Ti at an interstitial site near the interface between (001)-oriented silicon and its SiO2 overlayer in model 2 (1.0 Å into the Si from interface 1, bonded to 3 O + 1 Si at charge +2, bonded to 3 O + 1 Si at charge -1) was studied in TASK (remark: one site in one model; a metastable level in HSE06), where its trap energy ET − EV for the +1/0 transition, referenced to the Si valence band equals 0.45 eV.
an O vacancy near the interface of HfO2/SiO2 on Si(110) (0.2 Å into the amorphous SiO2 from interface 1, the upper (110) face of Si against SiO2, at a site bonded to 2 Si) was studied in HSE06 (remark: one site in one model; one charge is only metastable; this method missed its lab check), where its trap energy ET − EV for the 0/-1 transition, referenced to the Si valence band equals 3.07 eV, its CTL (0/-1) depth below the Si CBM equals -1.94 eV, its E(0/-1) − EV, with EV of amorphous SiO2 equals 6.61 eV, its CTL (0/-1) depth below the a-SiO2 CBM equals 0.86 eV, its E(0/-1) − EV, with EV of amorphous HfO2 equals 5.92 eV and its CTL (0/-1) depth below the a-HfO2 CBM equals -0.37 eV.